Task: estimate the PET-MAD-S 1.6 (machine-learned potential) result for HfWN2 (hafnium tungsten nitride) [P-6, No. 174].
Answer: Voigt–Reuss–Hill shear modulus 159.6 GPa, E_VRH 403.0 GPa, C11 457.9 GPa, C12 204.7 GPa, C13 161.7 GPa and C33 576.3 GPa

Q: What does SevenNet-0 (machine-learned potential) give for Ti3Nb2N5 [R-3m]?
A: The Voigt–Reuss–Hill shear modulus is 96.14 GPa, the E_VRH is 257.7 GPa, the C11 is 400.9 GPa, the C12 is 180.1 GPa, the C13 is 234.3 GPa and the C33 is 319.8 GPa.

Q: What does PET-MAD-S 1.6 (machine-learned potential) give for Zn3O4 (zinc oxide) [Fd-3m, No. 227]?
A: The Voigt–Reuss–Hill shear modulus is 27.03 GPa, the E_VRH is 76.58 GPa, the C11 is 157.9 GPa, the C12 is 150.7 GPa and the C44 is 73.63 GPa.

Task: estimate the PET-OMat-S (machine-learned potential) result for WPt6Al6 intermetallic [Cm, No. 8].
Answer: Voigt–Reuss–Hill shear modulus 56.85 GPa, E_VRH 150.8 GPa, Poisson's ratio (Voigt–Reuss–Hill average) 0.326, polycrystalline longitudinal elastic wave velocity vl 4.312 km/s, polycrystalline shear wave velocity 2.190 km/s and elastic-constant Debye temperature TD 288.0 K

Task: estimate the MACE-MPA-0 (machine-learned potential) result for ScCu3In2O6 [C2/m].
Answer: Voigt–Reuss–Hill shear modulus 33.92 GPa, E_VRH 92.62 GPa, Poisson's ratio (Voigt–Reuss–Hill average) 0.365, polycrystalline longitudinal elastic wave velocity vl 5.359 km/s, polycrystalline shear wave velocity 2.469 km/s and elastic-constant Debye temperature TD 344.0 K

Task: estimate the SevenNet-0 (machine-learned potential) result for Tl2PBr [P4/mmm, No. 123].
Answer: Voigt–Reuss–Hill shear modulus 7.50 GPa, E_VRH 21.25 GPa, C11 51.66 GPa, C12 27.97 GPa, C13 48.44 GPa and C33 77.95 GPa

Task: estimate the MACE-MPA-0 (machine-learned potential) result for half-Heusler HfNiSi.
Answer: Voigt–Reuss–Hill shear modulus 76.36 GPa, E_VRH 198.1 GPa, C11 255.1 GPa, C12 116.3 GPa, C44 81.36 GPa and Poisson's ratio (Voigt–Reuss–Hill average) 0.297

Task: estimate the PET-OMat-S (machine-learned potential) result for Zn6S5Te [P3m1, No. 156].
Answer: Voigt–Reuss–Hill shear modulus 29.32 GPa, E_VRH 75.46 GPa, C11 95.91 GPa, C12 39.44 GPa, C13 34.08 GPa and C33 126.2 GPa

Task: estimate the MACE-MPA-0 (machine-learned potential) result for CaAl2Si2-type BaMg2As2.
Answer: Voigt–Reuss–Hill shear modulus 31.64 GPa, E_VRH 78.67 GPa, C11 91.78 GPa, C12 32.17 GPa, C13 32.11 GPa and C33 83.68 GPa

Q: What does DFT (PBEsol) give for TiPdSn intermetallic [F-43m, No. 216] (at the lattice parameters of HfPdSn)?
A: The Voigt–Reuss–Hill shear modulus is 45.43 GPa, the E_VRH is 117.4 GPa, the C11 is 139.8 GPa, the C12 is 71.02 GPa and the C44 is 54.74 GPa.

Task: estimate the MACE-MPA-0 (machine-learned potential) result for LaB5P [P4mm, No. 99].
Answer: Voigt–Reuss–Hill shear modulus 68.33 GPa, E_VRH 181.3 GPa, C11 372.3 GPa, C12 87.45 GPa, C13 88.23 GPa and C33 301.4 GPa

Task: estimate the r²SCAN+D3(BJ) result for ordered In0.75Ga0.25Te [P3m1, No. 156].
Answer: Voigt–Reuss–Hill shear modulus 14.09 GPa, E_VRH 34.98 GPa, C11 61.02 GPa, C12 18.33 GPa and C13 9.47 GPa

Q: What does PET-OMat-S (machine-learned potential) give for TiTaAl6 intermetallic [C2/m, No. 12]?
A: The Voigt–Reuss–Hill shear modulus is 83.54 GPa, the E_VRH is 202.8 GPa, the Poisson's ratio (Voigt–Reuss–Hill average) is 0.214, the polycrystalline longitudinal elastic wave velocity vl is 6.710 km/s, the polycrystalline shear wave velocity is 4.049 km/s and the elastic-constant Debye temperature TD is 529.9 K.

Task: estimate the DFT-LDA result for zinc-blende SiGe [F-43m].
Answer: Voigt–Reuss–Hill shear modulus 58.66 GPa, E_VRH 142.4 GPa, C11 140.8 GPa, C12 53.77 GPa and C44 71.65 GPa

Task: estimate the PET-OMat-S (machine-learned potential) result for TaCrAlC (tantalum chromium aluminum carbide) [P63mc, No. 186].
Answer: Voigt–Reuss–Hill shear modulus 106.9 GPa, E_VRH 262.1 GPa, C11 297.2 GPa, C12 85.13 GPa, C13 103.5 GPa and C33 257.1 GPa

Task: estimate the DFT-LDA result for ZrSe2 (zirconium selenide) [P21/c, No. 14].
Answer: Voigt–Reuss–Hill shear modulus 30.43 GPa, E_VRH 76.93 GPa, Poisson's ratio (Voigt–Reuss–Hill average) 0.264, polycrystalline longitudinal elastic wave velocity vl 3.909 km/s and polycrystalline shear wave velocity 2.214 km/s